Computed values

We ran DFT-r2SCAN on neutral antisite boron on the aluminum sublattice in AlBSb2 (R3m) (28-atom cell, chemical potentials of the pure elements) and found that its formation energy is 0.96 eV.
When barium at the lanthanum position in KLaO2 (R-3m) (1/7 substitution) is calculated with DFT-r2SCAN, the total spin moment ms of the cell is 1 μ_B and the max. atomic spin moment ms is 0.115 μ_B.